Simulation summary

crystal, space group, case, functional, remark, longitudinal sound speed in the polycrystalline material [km/s], "speed of sound (shear waves, polycrystal) [km/s]", θD from elastic constants [K], lab value
orthorhombic Ga2 Mn1 O8 P1, #65, -, DFT-PBEsol, -, 8.263, 4.659, 738.3, -
cubic Be1 Hg3 S4, #215, -, PET-MAD-S 1.6 (machine-learned potential), -, 3.737, 1.848, 218.6, -
NaAu3GeTe4, P-43m, -, SevenNet-0 (machine-learned potential), -, 2.232, 0.721, 75.59, -
cubic Ga1 Mn2 Ti1, #225, on the lattice of TiRu2Ga, SevenNet-0 (machine-learned potential), -, 4.052, 1.790, 248.0, -
L12 HfIr3, -, at 2 GPa, PET-OMAD-S (machine-learned potential), -, 4.833, 2.723, 365.9, -
Ta12CoRh3, Fm-3, -, PET-OMat-S (machine-learned potential), -, 4.515, 2.312, 299.7, -
orthorhombic Ag1 Au3 Cr2 Ni2, #69, on the lattice of Cr2Pd2AgAu3, DFT-r2SCAN, -, 3.393, 1.687, 222.9, -
CdSe, Fm-3m, -, rev-vdW-DF2, -, 3.907, 2.070, 241.7, "CdSe (P63mc): longitudinal speed of sound 3.86 km/s (single crystal, 300 K, piezoelectrically active mode), transverse speed of sound 1.54 km/s (single crystal, 300 K, piezoelectrically active shear mode), Debye temperature 181 K"
cubic Ca2 Ge1 Zn1, #225, -, DFT-r2SCAN, -, 4.837, 2.995, 341.5, -
cubic Pd3 Zr1, #221, -, PET-OMAD-S (machine-learned potential), -, 5.163, 2.790, 370.9, -
cubic Fe1 O6 Sr2 Y1, #225, -, MACE-MPA-0+D3(BJ) (machine-learned potential), -, 6.312, 3.429, 480.3, -
cubic Ba6 O8 Ti1, #225, -, rigid-ion Morse (force field), -, 4.427, 2.525, 305.1, -
double perovskite Ba2MoNiO6, -, -, CHGNet 0.3.0 (machine-learned potential), not the ground state, 5.201, 2.586, 360.6, -
cubic Ni7 Rh1, #225, -, DFT (LDA), -, 6.370, 3.386, 513.9, -
cubic Al1 N2 V7, #225, -, DFT-r2SCAN, -, 7.631, 3.632, 531.5, -
cubic Pt7 Si1, #225, -, PET-OMat-S (machine-learned potential), -, 3.769, 1.395, 189.8, -